According to hybrid DFT (HSE06), a Lu_{Hf}-Ti_{Hf} pair in monoclinic HfO2 (space group P21/c) (charge +1, spin 1, about C1 symmetry, nucleus: O with 1 Ti at 2.08 Å and 2 Hf at 2.23 to 2.27 Å, with the most spin) has a smallest-magnitude principal value of the ¹⁷O hyperfine tensor of 36.5 MHz, a ¹⁷O A-tensor eigenvalue of intermediate magnitude of 37.4 MHz, a principal component of A(¹⁷O) with the largest absolute value of -147 MHz and a core-polarization contribution to the ¹⁷O isotropic hyperfine coupling constant of 52.7 MHz.